Task: estimate the DFT-PBEsol result for ScO (scandium monoxide) (P63/mmc).
Answer: ρλ product along [001] 6.153 10⁻¹⁶ Ω m²